Computed values

ScAl in Pm-3m, S migration by the interstitial mechanism, under 1 bar each of H2S and H2, as if the solution stayed dilute and no compound formed by RPBE + harmonic transition-state theory on rescaled r2SCAN geometries and vibrations (remark: not checked against measurements; the whole cell distorts at a saddle, so it may depend much on the cell's size) => log₁₀[Φ/(atoms m⁻¹ s⁻¹)] at 100 °C 6.1, log₁₀[Φ/(atoms m⁻¹ s⁻¹)] at 400 °C 12.3, log₁₀[Φ/(atoms m⁻¹ s⁻¹)] at 800 °C 15.3